DFT results

We ran r2SCAN ΔSCF on r2SCAN+rVV10 geometries on a C atom (bonded to 2 H, O and C) of intact adsorbed EtOH on hydroxylated α-Al2O3(1-102) surface with 4.1 terminal and 4.1 bridging OH groups per nm² (coverage 0.82 × 10¹⁴ cm⁻²) (remark: not checked against measurements) and found that its C 1s core-level shift (CLS) vs. gas-phase EtOH C bonded to 2 H, O and C is -0.54 eV, its initial-state part of the C 1s shift (relative to C bonded to 2 H, O and C in gaseous EtOH) is 0.63 eV and its final-state (screening) part of the C 1s shift (relative to C bonded to 2 H, O and C in gaseous EtOH) is -1.17 eV.
When a C atom (bonded to 3 H and C; 1.8 Å above the adsorbate-free surface's top heavy atom) of intact adsorbed Ti(OiPr)4 on bare β-Si3N4 (0001) surface (coverage 0.67 × 10¹⁴ cm⁻²) is calculated with PBEsol ΔSCF on r2SCAN+rVV10 geometries (remark: not checked against measurements; the surface is metastable, as it has a lower form), the core-level C 1s binding-energy shift (relative to C bonded to 3 H and C in gaseous Ti(OiPr)4) is 0.56 eV.
We ran HSE06 ΔSCF on r2SCAN+rVV10 geometries on a C atom (in C4F4; bonded to F and C, and to O of the surface) of reacted hexafluorobutadiene (split into C4F4 (on Hf and O) and 2 × F (on Hf)) on bare monoclinic HfO2(001) (coverage 0.95 per nm²) (remark: not checked against measurements; the surface is metastable, as it has a lower form; other products may be lower; less sure, as electrons probably drifted into a level that the hole pulls down) and found that its ΔBE(C 1s) vs. C bonded to 2 F and C in C4F6(g) is -0.09 eV.
When a C atom (bonded to 3 H and C; one of 2 alike) of intact adsorbed iPrOH on clean Cu(100) surface (coverage 0.99 × 10¹⁴ cm⁻²) is calculated with RPBE ΔSCF on r2SCAN+rVV10 geometries (remark: not checked against measurements; the hole is probably overscreened in this small cell), the core-level C 1s binding-energy shift (relative to C bonded to 3 H and C in gaseous iPrOH, a mean over 2 such atoms, after adding the adsorbate-free surface's work function) is -0.58 eV.
We ran r2SCAN ΔSCF on r2SCAN+rVV10 geometries on a C atom (in C12H33HfN4, which has no bond to the surface; bonded to 3 H and C; one of 4 alike) of reacted Hf(NEtMe)4 (turned into C12H33HfN4 (with H from the slab, with no bond to the surface)) on Ru(0001), with a full layer of H in fcc hollows (coverage 0.63 per nm²) (remark: not checked against measurements; other products may be lower; the hole is probably overscreened in this small cell) and found that its core-level C 1s binding-energy shift (relative to C bonded to 3 H and C in gaseous Hf(NEtMe)4, after adding the adsorbate-free surface's work function) is 0.36 eV and its final-state (screening) part of the C 1s shift (relative to C bonded to 3 H and C in gaseous Hf(NEtMe)4, after adding the adsorbate-free surface's work function) is -1.48 eV.
When a C atom (in C9H24HfN3; bonded to 3 H and N; one of 3 alike) of the adsorbed product of the step Si-H* + Hf(NEtMe)4 → Si-Hf(NEtMe)3* + HNEtMe on Si(100)-(2×1), with one H on each dimer atom (coverage 0.85 per nm²) is calculated with HSE06 ΔSCF on r2SCAN+rVV10 geometries (remark: not checked against measurements; the product may have lower forms), the C 1s core-level shift (CLS) vs. C bonded to 3 H and N in gas-phase TEMAH, averaged over 4 such atoms is -0.45 eV.
When a C atom (in C4H9O2Sb; bonded to 2 H, O and C) of the adsorbed product of the step O-Sb(OEt)2* + H → O-Sb(OEt)(OCHMe)* + H2 (earlier: Sb(OEt)3 binds at O-H and loses OEt as EtOH) on α-cristobalite SiO2(101) with 4.9 single silanols per nm² (coverage 0.61 per nm²) is calculated with HSE06 ΔSCF on r2SCAN+rVV10 geometries (remark: not checked against measurements; the product may have lower forms; less sure, as electrons probably drifted into a level that the hole pulls down), the core-level C 1s binding-energy shift (relative to C bonded to 2 H, O and C in gaseous Sb(OEt)3) is 0.21 eV.
We ran HSE06 ΔSCF on r2SCAN+rVV10 geometries on a C atom (in C5H7O2; bonded to O and 2 C; one of 2 alike) of reacted acetylacetone (enol) (split into C5H7O2 (on Zn) and H (on O)) on wurtzite ZnO(10-10) fluorinated to 11.9 F/nm² (coverage 0.75 × 10¹⁴ cm⁻²) (remark: not checked against measurements; the surface is metastable, as it has a lower form; other products may be lower) and found that its core-level C 1s binding-energy shift relative to C bonded to O and 2 C in gaseous Hacac, C-O 1.25 Å, C-C 1.43 to 1.50 Å is 0.39 eV.
When a C atom (in C12H10Co2O6; bonded to 3 C and Co) of reacted dicobalt hexacarbonyl tert-butylacetylene (rearranged) on O-covered Mo(110) (0.50 ML, threefold sites, 2×1) (coverage 0.55 × 10¹⁴ cm⁻²) is calculated with PBEsol ΔSCF on r2SCAN+rVV10 geometries (remark: not checked against measurements; other products may be lower), the core-level C 1s binding-energy shift (relative to C bonded to 2 C and 2 Co in gaseous CCTBA, after adding the adsorbate-free surface's work function) is -0.77 eV.
When a C atom (in C5H7O2; bonded to O and 2 C; one of 2 alike) of reacted acetylacetone (enol) (split into C5H7O2 (on La) and H (on O)) on bare hexagonal La2O3(0001) (coverage 0.83 per nm²) is calculated with HSE06 ΔSCF on r2SCAN+rVV10 geometries (remark: not checked against measurements; other products may be lower; a little less sure, as it converged slowly), the core-level C 1s binding-energy shift relative to C bonded to O and 2 C in gaseous Hacac, C-O 1.25 Å, C-C 1.43 to 1.50 Å is -1.09 eV.
When a C atom (bonded to 3 H and Al) of intact adsorbed AlMeCl2 on NiSi(010) (clean surface, Pnma indexing, b = shortest axis) (coverage 0.89 × 10¹⁴ cm⁻²) is calculated with r2SCAN ΔSCF on r2SCAN+rVV10 geometries (remark: not checked against measurements; the thin slab distorts; the surface is metastable, as it has a lower form; at best metastable, as a reacted form is lower; a charge-transfer final state, so the main line may lie higher), the core-level C 1s binding-energy shift (relative to C bonded to 3 H and Al in gaseous AlMeCl2, after adding the adsorbate-free surface's work function) is -2.11 eV and the final-state (screening) part of the C 1s shift (relative to C bonded to 3 H and Al in gaseous AlMeCl2, after adding the adsorbate-free surface's work function) is -1.66 eV.
When a C atom (bonded to O and Mo; one of 3 alike) of intact adsorbed Mo(CO)6 on clean Pt(111) surface (coverage 0.94 × 10¹⁴ cm⁻²) is calculated with PBEsol ΔSCF on r2SCAN+rVV10 geometries (remark: not checked against measurements; at best metastable, as a reacted form is lower), the C 1s core-level shift (work function of the adsorbate-free surface added) with respect to C bound to O and Mo in gaseous molybdenum hexacarbonyl is -1.75 eV.
When a C atom (in C2H5Zn; bonded to 3 H and C) of the adsorbed product of the step O-H* + ZnEt2 → O-ZnEt* + C2H6 on hydroxylated monoclinic (-111) ZrO2 with surface densities of 2.3 × 10¹⁴ cm⁻² terminal OH, 2.3 × 10¹⁴ cm⁻² bridging OH and 2.3 × 10¹⁴ cm⁻² H2O (coverage 0.75 × 10¹⁴ cm⁻²) is calculated with HSE06 ΔSCF on r2SCAN+rVV10 geometries (remark: not checked against measurements; the product may have lower forms), the C 1s binding energy shift vs. C bonded to 3 H and C in gas-phase DEZ is -0.92 eV.
When a C atom (bonded to 3 H and C; one of 3 alike) of intact adsorbed GaEt3 on bare GaAs(110) (coverage 0.74 per nm²) is calculated with HSE06 ΔSCF on r2SCAN+rVV10 geometries (remark: not checked against measurements; at best metastable, as a reacted form is lower), the C 1s binding energy shift relative to C bonded to 3 H and C in gas-phase GaEt3 is -1.24 eV.
We ran PBEsol ΔSCF on r2SCAN+rVV10 geometries on a C atom (in C6H18HfN3; bonded to 3 H and N; one of 6 alike) of the adsorbed product of the step O-H* + Hf(NMe2)4 → O-Hf(NMe2)3* + HNMe2 on 4H-SiC(0001), with one OH on each top Si atom (coverage 1.02 per nm²) (remark: not checked against measurements; an idealized termination; the product may have lower forms) and found that its C 1s binding-energy shift relative to gas-phase Hf(NMe2)4 (C bonded to 3 H and N), averaged over 8 atoms of this kind is -0.92 eV.
We ran HSE06 ΔSCF on r2SCAN+rVV10 geometries on a C atom (in C5H7O2, which has no bond to the surface; bonded to H and 2 C) of reacted acetylacetone (enol) (split into C5H7O2 (with no bond to the surface) and H (on O)) on hydroxyl-covered MgO(111) bearing 13.1 bridge-bonded OH per nm² (coverage 1.09 × 10¹⁴ cm⁻²) (remark: not checked against measurements; other products may be lower) and found that its shift in carbon 1s binding energy from that of carbon bonded to hydrogen and 2 carbon atoms in acetylacetone vapour is -2.75 eV.
When a C atom (bonded to 3 H and C; one of 3 alike) of intact adsorbed tBuOH on clean CoSi2(111) surface with Si–Co–Si trilayer termination (coverage 0.91 × 10¹⁴ cm⁻²) is calculated with r2SCAN ΔSCF on r2SCAN+rVV10 geometries (remark: not checked against measurements; the hole is probably overscreened in this small cell), the core-level C 1s binding-energy shift (relative to C bonded to 3 H and C in gaseous tBuOH, after adding the adsorbate-free surface's work function) is -0.07 eV and the final-state (screening) part of the C 1s shift (relative to C bonded to 3 H and C in gaseous tBuOH, after adding the adsorbate-free surface's work function) is -1.71 eV.
We ran HSE06 ΔSCF on r2SCAN+rVV10 geometries on a C atom (bonded to 3 H and N; one of 6 alike) of intact adsorbed ZrCp(NMe2)3 on bare amorphous InGaZnO4 (coverage 0.86 per nm²) (remark: not checked against measurements; one small patch, and a learned potential made the glass; at best metastable, as a reacted form is lower) and found that its carbon 1s binding energy minus that of carbon bonded to 3 hydrogen atoms and one nitrogen atom in gaseous ZrCp(NMe2)3 is 0.28 eV.
We ran RPBE ΔSCF on r2SCAN+rVV10 geometries on a C atom (in C5H7CuO2; bonded to O and 2 C; one of 2 alike) of the adsorbed product of the step Cu(acac)2 → Cu(acac)* + acac* on bare Ir(111) (coverage 0.98 per nm²) (remark: not checked against measurements; the product may have lower forms; a charge-transfer final state, so the main line may lie higher) and found that its XPS chemical shift of C 1s vs. C bonded to 4 H in CH4(g) (adsorbate-free surface work function added) is 0.40 eV.
We ran r2SCAN ΔSCF on r2SCAN+rVV10 geometries on a C atom (in C4H10AlO; bonded to 3 H and C; one of 2 alike) of the adsorbed product of the step O-H* + AlMe2(OiPr) → O-AlMe(OiPr)* + CH4 on hydroxylated anatase TiO2 (001) facet with 4.7 singly coordinated OH groups per nm² (coverage 0.78 × 10¹⁴ cm⁻²) (remark: not checked against measurements; the real surface's full reconstruction is left out; the product may have lower forms) and found that its C 1s core-level shift with respect to C bound to 3 H and one C in gas-phase dimethylaluminum isopropoxide (DMAI) is -0.35 eV, its initial-state part of the C 1s shift (relative to C bonded to 3 H and C in gaseous AlMe2(OiPr)) is 0.52 eV and its final-state effect on the C 1s binding-energy shift with respect to C bonded to 3 H and C in gaseous dimethylaluminum isopropoxide is -0.87 eV.
We ran all-electron r2SCAN ΔSCF on r2SCAN+rVV10 geometries on a C atom (bonded to 3 H and N; one of 2 alike) of gaseous (dimethylamino)silane (SiH3(NMe2)) (isolated gas-phase molecule) and found that its ΔBE(C 1s) vs. gas-phase CH4 (reference C bonded to 4 H) is 0.69 eV.
When a C atom (bonded to 2 H and C) of gaseous isobutene (isolated gas-phase molecule) is calculated with all-electron r2SCAN ΔSCF on r2SCAN+rVV10 geometries, the ΔBE(C 1s) vs. gas-phase CH4 (reference C bonded to 4 H) is -1.09 eV.
When a C atom (in CH3AlCl; bonded to 3 H and Al) of reacted AlMe2Cl (split into CH3AlCl2 (with Cl from the slab, on Cl) and CH3 (on Si)) on Cl-terminated Si0.5Ge0.5(100)-(2×1) (one Cl per dimer atom) (coverage 0.82 × 10¹⁴ cm⁻²) is calculated with r2SCAN ΔSCF on r2SCAN+rVV10 geometries (remark: not checked against measurements; one random arrangement of the alloy; other products may be lower), the C 1s binding energy shift relative to C bonded to 3 H and Al in gas-phase AlMe2Cl is -1.26 eV, the initial-state part of the C 1s binding-energy shift relative to C bonded to 3 H and Al in gas-phase AlMe2Cl is 0.08 eV and the final-state part of the C 1s binding-energy shift vs. C bonded to 3 H and Al in gas-phase AlMe2Cl is -1.34 eV.
We ran HSE06 ΔSCF on r2SCAN+rVV10 geometries on a C atom (in C6H18N3Sn; bonded to 3 H and N; one of 6 alike) of the adsorbed product of the step O-H* + Sn(NMe2)4 → O-Sn(NMe2)3* + HNMe2 on OH- and H-passivated Ge(100)-2×1 (one of each per dimer, OH lining one side of the row and H the other) (coverage 0.78 × 10¹⁴ cm⁻²) (remark: not checked against measurements; the product may have lower forms) and found that its C 1s core-electron binding energy shift (ΔCEBE) relative to C attached to 3 H and one N in gaseous Sn(N(CH3)2)4 is -0.65 eV.